1. clean (10-10) surface of GaN, surface Ga atom (bonded to 3 N, and to O of the adsorbate; level with the adsorbate-free surface's top heavy atom; one of 2 alike) beside reacted HCOOH (split into CHO2 (on Ga) and H (on N)), 1.01 nm⁻² coverage: PBEsol ΔSCF on r2SCAN+rVV10 geometries (remark: its lab check passed, but had no case like this; its calibration, in a metal, may not carry over; other products may be lower) core-level Ga 2p3/2 binding energy (from the vacuum level of the adsorbate-free surface, calibrated to one measured line) 1121.73 eV
2. hydroxylated β-Ga₂O₃(010) surface with 5.8 terminal and 5.8 bridging OH groups per nm², Ga atom (in C2H5Ga; bonded to C, and to 4 O of the surface) of the adsorbed product of the step O-H* + O-GaEt2* → (O)2GaEt* + C2H6 (earlier: GaEt3 binds at O-H and loses Et as C2H6), 0.73 nm⁻² coverage: r2SCAN ΔSCF on r2SCAN+rVV10 geometries (remark: its lab check passed, but had no case like this; its calibration, in a metal, may not carry over; the product may have lower forms) core-level Ga 2p3/2 binding energy (from the vacuum level of the adsorbate-free surface, calibrated to one measured line) 1122.06 eV
3. bare GaAs(110), surface Ga atom (bonded to 3 As, and to Cl and Zr of the adsorbate; 0.6 Å below the adsorbate-free surface's top heavy atom) beside intact adsorbed ZrCl4, coverage 0.74 per nm²: HSE06 ΔSCF on r2SCAN+rVV10 geometries (remark: its lab check passed, but had no case like this; its calibration, in a metal, may not carry over) core-level Ga 2p3/2 binding energy (from the vacuum level of the adsorbate-free surface, calibrated to one measured line) 1122.13 eV